DFT results

Q: What does HISS give for interstitial H near the interface of monoclinic ZrO2(001) on amorphous SiO2 (0.1 Å into the amorphous SiO2 from interface 1, bonded to 1 O at charge +1, bonded to 1 Si + 1 Zr at charge -1) (remark: one site in one model; the same calculation in HSE06 missed its lab check)?
A: The defect level (+1/-1) measured from the valence band edge of monoclinic ZrO$_2$ is 5.19 eV.